Computed values

ZrVCu2Ga4 (P4mm) (-1.5% uniaxial strain along [100]) was studied in PET-OMat-S (machine-learned potential), where its strain energy equals 0.925 meV per atom and its uniaxial stress (+ tensile, − compressive) equals -1.272 GPa.
Within MACE-MPA-0+D3(BJ) (machine-learned potential), Sr2TeSeV4O16 (C2/m) (uniaxially strained by +0.5% along [100]) is found to have a strain energy of 0.058 meV per atom and a uniaxial stress (+ tensile, − compressive) of 0.241 GPa.
Within r2SCAN, ordered Cd0.6Hg0.4S0.2Se0.8 (R3m) (uniaxially strained by -1% along [0001]) is found to have a strain energy of 0.590 meV per atom and a uniaxial stress (+ tensile, − compressive) of -0.581 GPa.
Within PBEsol, ordered K0.5Rb2.5AgBr2 (C2/m) (uniaxially strained by -0.75% along [100]) is found to have a strain energy of 0.075 meV per atom and a uniaxial stress (+ tensile, − compressive) of -0.078 GPa.
rubidium orthosilicate (Rb4SiO4) (P-1) (uniaxially strained by -3% along [100]) was studied in PBEsol, where its strain energy equals 2.330 meV per atom and its uniaxial stress (+ tensile, − compressive) equals -1.066 GPa.
powellite (calcium molybdenum oxide) (+2% (001) biaxial strain, out-of-plane dimension fixed) was studied in PBEsol, where its strain energy equals 5.369 meV per atom and its mean biaxial stress (tension positive) equals 3.584 GPa.
beta-indium(II) selenide (under biaxial strain of -2% in the (0001) plane) was studied in r²SCAN+D3(BJ), where its strain energy equals 6.759 meV per atom and its mean biaxial stress (tension positive) equals -1.858 GPa.
SrZnBiF (P4/nmm) (+0.5% biaxial strain in the (001) plane) was studied in N12, where its strain energy equals 0.198 meV per atom and its mean biaxial stress (tension positive) equals 0.409 GPa.
strontium tin hydride (Sr2SnH8) (C2/m) (under biaxial strain of -1% in the (001) plane) was studied in PBEsol, where its strain energy equals 0.838 meV per atom and its mean biaxial stress (tension positive) equals -0.640 GPa.
Cu2HgSnSSe3 (Cm) (uniaxially strained by -0.5% along [001]) was studied in r2SCAN, where its strain energy equals 0.130 meV per atom and its uniaxial stress (+ tensile, − compressive) equals -0.309 GPa.
Ir3Si (I4/mcm) (-3% biaxial strain in the (110) plane) was studied in PBEsol, where its strain energy equals 46.95 meV per atom and its mean biaxial stress (tension positive) equals -18.23 GPa.
wolframite InTaO4 (P2/c) (-3% uniaxial strain along [100], other dimensions held) was studied in PBEsol, where its strain energy equals 9.469 meV per atom and its uniaxial stress (+ tensile, − compressive) equals -7.958 GPa.